Computed values

Formula & Symmetry & Theory & Remark & Effective mass of electrons [m₀] \\
\hline
monoclinic Mg$_2$N$_3$Ta & C2/c & DFT (r2SCAN) & - & 0.61 \\
triclinic Al$_2$AsGaInPSb$_2$ & P1 & DFT (r2SCAN) & doubtful & 0.16 \\
monoclinic CdPb$_4$Se$_2$Te$_3$ & C2/m & DFT (r2SCAN) & - & 0.19 \\
CsRb2As & Fm-3m & DFT (PBEsol) & - & 0.13 \\
tetragonal BCsN$_2$Na$_2$ & I4/mmm & DFT (PBEsol) & - & 0.36 \\
rhombohedral Au$_3$Bi$_2$CsKNa & R3m & DFT (r2SCAN) & - & 0.15 \\
monoclinic BrClH$_2$K$_4$O$_2$ & Pm & PBEsol+D3(BJ) & - & 0.42 \\
TiAuIn & F-43m & TASK & - & 0.78 \\
monoclinic Ca$_3$O$_8$Ta$_2$ & C2/m & r2SCAN+D3(BJ)-ATM & - & 0.52 \\
monoclinic F$_8$MoOW & Cm & rVV10 & doubtful & 3.83 \\
CsAgI2 & P4/nmm & DFT (r2SCAN) & - & 0.42 \\
Zn2SnS2Se & P3m1 & DFT (LDA) & - & 0.42 \\
cubic HfIrLiSn & F$\bar{4}$3m & DFT (r2SCAN) & doubtful: two programs disagree under PBEsol & 5.54 \\
orthorhombic HgSSe$_2$Zn$_2$ & Imm2 & DFT (r2SCAN) & - & 0.09 \\
rhombohedral Be$_2$Cd$_3$STe$_4$ & R3m & rMS-RPBEl & - & 0.16 \\
triclinic Li$_3$NaO$_6$Sn$_2$ & P1 & DFT (r2SCAN) & - & 0.43 \\
rhombohedral H$_6$OsTh & R$\bar{3}$m & DFT (r2SCAN) & - & 0.89 \\
SnZrSe4 & I-4 & rev-vdW-DF2 & - & 0.70 \\
monoclinic O$_4$SbSc & P2/c & vdW-DF & doubtful & 0.54 \\
Cs2TaNbO6 & Amm2 & SOGGA & - & 0.83 \\
triclinic Ga$_3$InS$_4$Te$_2$ & P1 & DFT (r2SCAN) & - & 0.26 \\
Ba2GaNbO6 & Fm-3m & DFT (LDA) & doubtful & 1.48 \\
Ca3Sc2O6 & I4/mmm & DFT (r2SCAN) & - & 1.51 \\
tetragonal BiHf$_2$Ir$_2$Sb & P$\bar{4}$m2 & SCAN+rVV10 & - & 0.08 \\